Calculated properties

With DFT-HSE06, we obtain for CsRbLiI3 [Cmcm] a theoretical minimum direct band gap of 4.85 eV, a theoretical band gap including spin-orbit coupling of 4.57 eV and a theoretical direct band gap with SOC of 4.57 eV. With DFT-r2SCAN, we obtain for LiAs [P21/c] an average electron effective mass of 0.57 m₀.